Calculated properties

Within rev-vdW-DF2, a neutral vacant Te site in Ag3Te in Pm-3m (32-atom cell) is found to have a density of states within about 0.4 eV of the Fermi level of 0.270 states/eV per atom. Hf substituting for Yb in YbH2O2Cl in P21/m (25% Hf) was studied in r²SCAN-L, where its density of states within about 0.4 eV of the Fermi level equals 0.155 states/eV per atom. Within DFT (PBEsol), a substitutional Ti impurity at the Mo site (site 1 of 5) in TaWMo5 in I4mm (1 in 25) is found to have a density of states within about 0.4 eV of the Fermi level of 0.521 states/eV per atom. Within DFT-LDA, RhNiSi2 in P4mm is found to have a density of states within about 0.4 eV of the Fermi level of 0.383 states/eV per atom. Within HISS, a neutral vacant Te site in Pd5Te in Cmmm (36-atom cell) is found to have a density of states within about 0.4 eV of the Fermi level of 0.507 states/eV per atom. Ti5Ga2Sn in Fmmm was studied in HSEsol, where its density of states within about 0.4 eV of the Fermi level equals 0.682 states/eV per atom. Within HSEsol, Cd substituting for In in ScPt6In in P4/mmm (1 in 4) is found to have a density of states within about 0.4 eV of the Fermi level of 0.505 states/eV per atom. ditantalum silicide in I4/mcm was studied in HSE12s, where its density of states within about 0.4 eV of the Fermi level equals 0.451 states/eV per atom. Zr4Se3Te5 in Pm was studied in r²SCAN+D3(BJ), where its density of states within about 0.4 eV of the Fermi level equals 0.211 states/eV per atom. Within DFT (PBEsol), a neutral Al vacancy (next to 8 Co, 3 Ni and 1 Rh) in RhCo6Ni2Al3 in Fmmm (36-atom cell) (remark: doubtful: it relaxed to a cell whose proportions differ from the given one's by over 8%) is found to have a density of states within about 0.4 eV of the Fermi level of 1.211 states/eV per atom, a spin polarisation near the Fermi level of -48.23 %, a net spin moment of the cell of 27.63 μB and a largest spin moment on one atom of 1.514 μB. Within BEEF-vdW, a substitutional Zn impurity at the Pd site (5-fold site) in Ca2Pd3AgSb4 in C222 (1 in 9) is found to have a density of states within about 0.4 eV of the Fermi level of 0.388 states/eV per atom. ZrNbGa in P4/nmm was studied in vdW-DF3-opt2, where its density of states within about 0.4 eV of the Fermi level equals 0.829 states/eV per atom. Within DFT (PBEsol), IrFe3Ru5 in Imm2 is found to have a density of states within about 0.4 eV of the Fermi level of 1.134 states/eV per atom, a spin polarisation near the Fermi level of -13.61 %, a largest spin moment on one atom of 1.856 μB and an energy of mixing from IrRu8 and IrFe8 in the I4/mmm structure of 19.53 meV/atom. A substitutional Zn impurity at the Al site (site 1 of 4) in NiCu3Al2 in P3m1 (8.33% Zn) was studied in DFT (PBEsol) (remark: doubtful: the cells may be in different spin or electronic states, so their differences needn't come from the stated change), where its density of states within about 0.4 eV of the Fermi level equals 0.519 states/eV per atom and its net spin moment of the cell equals 0.502 μB. Within HSE06 hybrid DFT, a substitutional Ag impurity at the Cu site (site 3 of 3) in ScHf2Cu9 in C2/m (1 in 27) is found to have a density of states within about 0.4 eV of the Fermi level of 0.601 states/eV per atom. Within BEEF-vdW, Ta2Rh2GaAl in Amm2 is found to have a density of states within about 0.4 eV of the Fermi level of 0.534 states/eV per atom.